DFT results

At the detailed balance with unit sticking on rev-vdW-DF2 level, SiH3N(C(CH3)(NCH3))(CH3) adsorbed on the Ru(10-15) surface (remark: this method missed its lab check on binding energies) shows a common logarithm of the desorption rate coefficient k_des in s⁻¹ at 200 °C of -29.3, a common logarithm of the desorption rate coefficient k_des in s⁻¹ at 300 °C of -20.5 and a common logarithm of the desorption rate coefficient k_des in s⁻¹ at 400 °C of -14.3.
According to detailed balance with unit sticking on RPBE//rev-vdW-DF2, AlCl2I on Al/Co-terminated CoAl(110) (remark: the same calculation in rev-vdW-DF2 missed its lab check on binding energies; a pose with a barely broken bond is lower; some starts fell apart, so it may be short-lived) has a common logarithm of the desorption rate coefficient k_des in s⁻¹ at 200 °C of 2.9, a common logarithm of the desorption rate coefficient k_des in s⁻¹ at 300 °C of 5.3 and a common logarithm of the desorption rate coefficient k_des in s⁻¹ at 400 °C of 6.9.
At the detailed balance with unit sticking on r2SCAN+rVV10//rev-vdW-DF2 level, HiPr-amd adsorbed on Co/Si-terminated CoSi(100) (HiPr-amd: N,N'-diisopropylacetamidine) (remark: the same calculation in rev-vdW-DF2 missed its lab check on binding energies; the slab's lower magnetic state isn't used) shows a common logarithm of the desorption rate coefficient k_des in s⁻¹ at 200 °C of -3.3, a common logarithm of the desorption rate coefficient k_des in s⁻¹ at 300 °C of 0.9 and a common logarithm of the desorption rate coefficient k_des in s⁻¹ at 400 °C of 3.7.
At the detailed balance with unit sticking on optB88-vdW//rev-vdW-DF2 level, CH3NCH2 on MnP-type RhSi(011), Si-terminated, in the b < a < c axis setting (remark: the same calculation in rev-vdW-DF2 missed its lab check on binding energies) shows a common logarithm of the desorption rate coefficient k_des in s⁻¹ at 200 °C of 1.7, a common logarithm of the desorption rate coefficient k_des in s⁻¹ at 300 °C of 4.2 and a common logarithm of the desorption rate coefficient k_des in s⁻¹ at 400 °C of 6.0.
According to detailed balance with unit sticking on RPBE//rev-vdW-DF2, EtCpH on Mo(110) (EtCpH: 1-ethylcyclopentadiene) (remark: the same calculation in rev-vdW-DF2 missed its lab check on binding energies) has a common logarithm of the desorption rate coefficient k_des in s⁻¹ at 200 °C of 10.1, a common logarithm of the desorption rate coefficient k_des in s⁻¹ at 300 °C of 11.7 and a common logarithm of the desorption rate coefficient k_des in s⁻¹ at 400 °C of 12.7.
At the detailed balance with unit sticking on optB88-vdW//rev-vdW-DF2 level, cyclo[CH(SiI3)CHCHCHCH] adsorbed on Ni-terminated δ-Ni2Si(100) (axes b < a < c) (remark: the same calculation in rev-vdW-DF2 missed its lab check on binding energies) shows a common logarithm of the desorption rate coefficient k_des in s⁻¹ at 200 °C of -7.7, a common logarithm of the desorption rate coefficient k_des in s⁻¹ at 300 °C of -2.9 and a common logarithm of the desorption rate coefficient k_des in s⁻¹ at 400 °C of 0.4.
At the detailed balance with unit sticking on r2SCAN+rVV10//rev-vdW-DF2 level, surface-bound Al(C2H5)I2 on aluminum-terminated θ-CuAl2(001) (remark: the same calculation in rev-vdW-DF2 missed its lab check on binding energies) shows a common logarithm of the desorption rate coefficient k_des in s⁻¹ at 200 °C of -2.4, a common logarithm of the desorption rate coefficient k_des in s⁻¹ at 300 °C of 1.1 and a common logarithm of the desorption rate coefficient k_des in s⁻¹ at 400 °C of 3.5.
According to detailed balance with unit sticking on optB88-vdW//rev-vdW-DF2, AlH3(N(CH3)3) adsorption on Al/Sc-terminated Al3Sc(111) (remark: the same calculation in rev-vdW-DF2 missed its lab check on binding energies; some starts fell apart, so it may be short-lived) has a common logarithm of the desorption rate coefficient k_des in s⁻¹ at 200 °C of 1.8, a common logarithm of the desorption rate coefficient k_des in s⁻¹ at 300 °C of 4.4 and a common logarithm of the desorption rate coefficient k_des in s⁻¹ at 400 °C of 6.2.
According to detailed balance with unit sticking on optB88-vdW//rev-vdW-DF2, WOCl* on Si-terminated t-WSi2(112) (remark: the same calculation in rev-vdW-DF2 missed its lab check on binding energies) has a common logarithm of the desorption rate coefficient k_des in s⁻¹ at 200 °C of -44.0, a common logarithm of the desorption rate coefficient k_des in s⁻¹ at 300 °C of -33.1 and a common logarithm of the desorption rate coefficient k_des in s⁻¹ at 400 °C of -25.5.
According to detailed balance with unit sticking on optB88-vdW//rev-vdW-DF2, SiF4 on Ni/Si-terminated NiSi(111) (remark: the same calculation in rev-vdW-DF2 missed its lab check on binding energies) has a common logarithm of the desorption rate coefficient k_des in s⁻¹ at 200 °C of 12.1, a common logarithm of the desorption rate coefficient k_des in s⁻¹ at 300 °C of 12.5 and a common logarithm of the desorption rate coefficient k_des in s⁻¹ at 400 °C of 12.7.
According to detailed balance with unit sticking on rev-vdW-DF2, Al(EtCp)I2 adsorbed on Al/Ir-terminated IrAl(110) (remark: this method missed its lab check on binding energies) has a common logarithm of the desorption rate coefficient k_des in s⁻¹ at 200 °C of -18.9, a common logarithm of the desorption rate coefficient k_des in s⁻¹ at 300 °C of -12.2 and a common logarithm of the desorption rate coefficient k_des in s⁻¹ at 400 °C of -7.5.
According to detailed balance with unit sticking on r2SCAN+rVV10//rev-vdW-DF2, AlCl2I adsorbed on an aluminum-terminated γ-TiAl(110) slab (remark: the same calculation in rev-vdW-DF2 missed its lab check on binding energies; some starts fell apart, so it may be short-lived; the slab's lower magnetic state isn't used) has a common logarithm of the desorption rate coefficient k_des in s⁻¹ at 200 °C of -5.7, a common logarithm of the desorption rate coefficient k_des in s⁻¹ at 300 °C of -1.7 and a common logarithm of the desorption rate coefficient k_des in s⁻¹ at 400 °C of 1.0.
At the detailed balance with unit sticking on rev-vdW-DF2 level, the Si-terminated MoSi2(10-11) slab (hexagonal bulk structure) with SiH2Br2 adsorbed (remark: this method missed its lab check on binding energies) shows a common logarithm of the desorption rate coefficient k_des in s⁻¹ at 200 °C of 11.7, a common logarithm of the desorption rate coefficient k_des in s⁻¹ at 300 °C of 12.4 and a common logarithm of the desorption rate coefficient k_des in s⁻¹ at 400 °C of 12.9.
At the detailed balance with unit sticking on r2SCAN+rVV10//rev-vdW-DF2 level, chd adsorbed on Al-terminated Al3Ti(110) (chd: 1,3-cyclohexadiene) (remark: the same calculation in rev-vdW-DF2 missed its lab check on binding energies) shows a common logarithm of the desorption rate coefficient k_des in s⁻¹ at 200 °C of 9.0, a common logarithm of the desorption rate coefficient k_des in s⁻¹ at 300 °C of 10.3 and a common logarithm of the desorption rate coefficient k_des in s⁻¹ at 400 °C of 11.2.
At the detailed balance with unit sticking on rev-vdW-DF2 level, Al(CH3CH(CH2)CH3)2(Me-amd) adsorbed on Al/Rh-terminated RhAl(110) (Me-amd: N,N'-dimethylacetamidinate) (remark: this method missed its lab check on binding energies) shows a common logarithm of the desorption rate coefficient k_des in s⁻¹ at 200 °C of 0.6, a common logarithm of the desorption rate coefficient k_des in s⁻¹ at 300 °C of 4.3 and a common logarithm of the desorption rate coefficient k_des in s⁻¹ at 400 °C of 6.9.
According to detailed balance with unit sticking on r2SCAN+rVV10//rev-vdW-DF2, HF adsorbed on Si/Ti-terminated C54-TiSi2(131) (axes a < b < c) (remark: the same calculation in rev-vdW-DF2 missed its lab check on binding energies) has a common logarithm of the desorption rate coefficient k_des in s⁻¹ at 200 °C of 5.3, a common logarithm of the desorption rate coefficient k_des in s⁻¹ at 300 °C of 7.0 and a common logarithm of the desorption rate coefficient k_des in s⁻¹ at 400 °C of 8.2.
According to detailed balance with unit sticking on rev-vdW-DF2, AlH2(dmap) adsorbed on Cu(111) (dmap: 1-dimethylamino-2-propoxide) (remark: this method missed its lab check on binding energies; some starts fell apart, so it may be short-lived) has a common logarithm of the desorption rate coefficient k_des in s⁻¹ at 200 °C of 0.8, a common logarithm of the desorption rate coefficient k_des in s⁻¹ at 300 °C of 3.7 and a common logarithm of the desorption rate coefficient k_des in s⁻¹ at 400 °C of 5.7.
According to detailed balance with unit sticking on r2SCAN+rVV10//rev-vdW-DF2, the CH3C(CH2)OH/Rh(111) adsorption system (remark: the same calculation in rev-vdW-DF2 missed its lab check on binding energies; the slab's lower magnetic state isn't used) has a common logarithm of the desorption rate coefficient k_des in s⁻¹ at 200 °C of 0.9, a common logarithm of the desorption rate coefficient k_des in s⁻¹ at 300 °C of 3.8 and a common logarithm of the desorption rate coefficient k_des in s⁻¹ at 400 °C of 5.9.
At the detailed balance with unit sticking on optB88-vdW//rev-vdW-DF2 level, Al(Me-amd)(CH3)2 adsorbed on Al-terminated RuAl(100) (Me-amd: N,N'-dimethylacetamidinate) (remark: the same calculation in rev-vdW-DF2 missed its lab check on binding energies) shows a common logarithm of the desorption rate coefficient k_des in s⁻¹ at 200 °C of 2.5, a common logarithm of the desorption rate coefficient k_des in s⁻¹ at 300 °C of 6.0 and a common logarithm of the desorption rate coefficient k_des in s⁻¹ at 400 °C of 8.5.
According to detailed balance with unit sticking on rev-vdW-DF2, Al(CH2CHCH2)(CH3)2 on Al/Ni-terminated NiAl(110) (remark: this method missed its lab check on binding energies) has a common logarithm of the desorption rate coefficient k_des in s⁻¹ at 200 °C of 4.5, a common logarithm of the desorption rate coefficient k_des in s⁻¹ at 300 °C of 6.9 and a common logarithm of the desorption rate coefficient k_des in s⁻¹ at 400 °C of 8.6.
At the detailed balance with unit sticking on optB88-vdW//rev-vdW-DF2 level, the SiH3F/Ir(211) adsorption system (remark: the same calculation in rev-vdW-DF2 missed its lab check on binding energies; some starts fell apart, so it may be short-lived) shows a common logarithm of the desorption rate coefficient k_des in s⁻¹ at 200 °C of 11.0, a common logarithm of the desorption rate coefficient k_des in s⁻¹ at 300 °C of 11.6 and a common logarithm of the desorption rate coefficient k_des in s⁻¹ at 400 °C of 11.9.
At the detailed balance with unit sticking on r2SCAN+rVV10//rev-vdW-DF2 level, the NO adsorbate on the mixed molybdenum/nitrogen termination of beta-Mo2N(001) (remark: the same calculation in rev-vdW-DF2 missed its lab check on binding energies) shows a common logarithm of the desorption rate coefficient k_des in s⁻¹ at 200 °C of -23.2, a common logarithm of the desorption rate coefficient k_des in s⁻¹ at 300 °C of -16.1 and a common logarithm of the desorption rate coefficient k_des in s⁻¹ at 400 °C of -11.2.
According to detailed balance with unit sticking on rev-vdW-DF2, the CH3NHCHCH2/Ni(111) adsorption system (remark: this method missed its lab check on binding energies) has a common logarithm of the desorption rate coefficient k_des in s⁻¹ at 200 °C of 2.2, a common logarithm of the desorption rate coefficient k_des in s⁻¹ at 300 °C of 5.0 and a common logarithm of the desorption rate coefficient k_des in s⁻¹ at 400 °C of 6.9.
According to detailed balance with unit sticking on rev-vdW-DF2, CH3 on the Al-terminated (110) surface of Al3Ta (remark: this method missed its lab check on binding energies) has a common logarithm of the desorption rate coefficient k_des in s⁻¹ at 200 °C of -6.2, a common logarithm of the desorption rate coefficient k_des in s⁻¹ at 300 °C of -2.5 and a common logarithm of the desorption rate coefficient k_des in s⁻¹ at 400 °C of 0.1.
At the detailed balance with unit sticking on r2SCAN+rVV10//rev-vdW-DF2 level, PF3 adsorbed on Si-terminated IrSi(011) (axes b < a < c) (remark: the same calculation in rev-vdW-DF2 missed its lab check on binding energies) shows a common logarithm of the desorption rate coefficient k_des in s⁻¹ at 200 °C of -0.4, a common logarithm of the desorption rate coefficient k_des in s⁻¹ at 300 °C of 2.5 and a common logarithm of the desorption rate coefficient k_des in s⁻¹ at 400 °C of 4.5.
According to detailed balance with unit sticking on r2SCAN+rVV10//rev-vdW-DF2, HI* on Si-terminated HfSi(210) (cell axes b < c < a) (remark: the same calculation in rev-vdW-DF2 missed its lab check on binding energies) has a common logarithm of the desorption rate coefficient k_des in s⁻¹ at 200 °C of 7.2, a common logarithm of the desorption rate coefficient k_des in s⁻¹ at 300 °C of 8.5 and a common logarithm of the desorption rate coefficient k_des in s⁻¹ at 400 °C of 9.4.
At the detailed balance with unit sticking on r2SCAN+rVV10//rev-vdW-DF2 level, MoOCl2 on the Si-terminated (110) surface of Mo3Si (remark: the same calculation in rev-vdW-DF2 missed its lab check on binding energies; some starts fell apart, so it may be short-lived) shows a common logarithm of the desorption rate coefficient k_des in s⁻¹ at 200 °C of -20.5, a common logarithm of the desorption rate coefficient k_des in s⁻¹ at 300 °C of -13.6 and a common logarithm of the desorption rate coefficient k_des in s⁻¹ at 400 °C of -8.9.
According to detailed balance with unit sticking on rev-vdW-DF2, NiI2 on the Si-terminated (111) surface of NiSi2 (remark: this method missed its lab check on binding energies) has a common logarithm of the desorption rate coefficient k_des in s⁻¹ at 200 °C of -20.1, a common logarithm of the desorption rate coefficient k_des in s⁻¹ at 300 °C of -13.6 and a common logarithm of the desorption rate coefficient k_des in s⁻¹ at 400 °C of -9.0.
At the detailed balance with unit sticking on RPBE//rev-vdW-DF2 level, CH3CCH on Hf/N-terminated HfN(100) (remark: the same calculation in rev-vdW-DF2 missed its lab check on binding energies; the program warned about an electronic state) shows a common logarithm of the desorption rate coefficient k_des in s⁻¹ at 200 °C of 4.4, a common logarithm of the desorption rate coefficient k_des in s⁻¹ at 300 °C of 6.5 and a common logarithm of the desorption rate coefficient k_des in s⁻¹ at 400 °C of 8.0.
According to detailed balance with unit sticking on r2SCAN+rVV10//rev-vdW-DF2, SiCl3F on the Si-terminated (110) surface of Mo5Si3 (remark: the same calculation in rev-vdW-DF2 missed its lab check on binding energies) has a common logarithm of the desorption rate coefficient k_des in s⁻¹ at 200 °C of 12.3, a common logarithm of the desorption rate coefficient k_des in s⁻¹ at 300 °C of 12.9 and a common logarithm of the desorption rate coefficient k_des in s⁻¹ at 400 °C of 13.3.
At the detailed balance with unit sticking on RPBE//rev-vdW-DF2 level, HF adsorbed on Si-terminated CoSi2(111) (remark: the same calculation in rev-vdW-DF2 missed its lab check on binding energies) shows a common logarithm of the desorption rate coefficient k_des in s⁻¹ at 200 °C of 13.2, a common logarithm of the desorption rate coefficient k_des in s⁻¹ at 300 °C of 13.2 and a common logarithm of the desorption rate coefficient k_des in s⁻¹ at 400 °C of 13.3.
According to detailed balance with unit sticking on optB88-vdW//rev-vdW-DF2, SiH3F adsorbed at the Ru/Si-terminated (110) face of CsCl-type RuSi (remark: the same calculation in rev-vdW-DF2 missed its lab check on binding energies; some starts fell apart, so it may be short-lived) has a common logarithm of the desorption rate coefficient k_des in s⁻¹ at 200 °C of 1.1, a common logarithm of the desorption rate coefficient k_des in s⁻¹ at 300 °C of 3.8 and a common logarithm of the desorption rate coefficient k_des in s⁻¹ at 400 °C of 5.6.